At the TASK level, CaMg3C6 (Pm) shows a hole mass (harmonic mean over directions) of 1.532 m_e. According to rSCAN, K3NaOBr2 (I4mm) (remark: doubtful) has a hole mass (harmonic mean over directions) of 1.578 m_e. According to DFT (PBEsol), Ga2PAs (Pmc2_1) has a hole mass (harmonic mean over directions) of 0.181 m_e, a shear modulus (Hill average) of 47.38 GPa, a Young's modulus (Hill average) of 118.0 GPa, a Poisson's ratio (Hill average) of 0.245, a Vickers hardness (empirical estimate) of 7.155 GPa and a longitudinal speed of sound in a polycrystal of 5.416 km/s. At the PBEsol+D3(BJ) level, Ba5Au2O8 (I4/mmm) shows a hole mass (harmonic mean over directions) of 1.635 m_e. According to HSE06 hybrid DFT, Sn3SiO8 (P3m1) has a hole mass (harmonic mean over directions) of 2.948 m_e. At the vdW-DF2 level, Ga4Si2SeS (I-4) shows a hole mass (harmonic mean over directions) of 0.090 m_e, a shear modulus (Hill average) of 28.86 GPa, a Young's modulus (Hill average) of 71.33 GPa, a highest zone-centre vibration of the computed cell of 373.9 cm⁻¹, a Poisson's ratio (Hill average) of 0.236 and a longitudinal speed of sound in a polycrystal of 4.750 km/s. According to AM05, Lu5Sc3C6 (P1) has a hole mass (harmonic mean over directions) of 0.160 m_e. According to r2SCAN meta-GGA, InGa5P2As4 (Pm) has a hole mass (harmonic mean over directions) of 0.156 m_e, a shear modulus (Hill average) of 46.20 GPa, a Young's modulus (Hill average) of 114.7 GPa, an energy of mixing from In3PAs2 and Ga3PAs2 in the Pm structure of 15.46 meV/atom, a Poisson's ratio (Hill average) of 0.241 and a Vickers hardness (empirical estimate) of 6.977 GPa.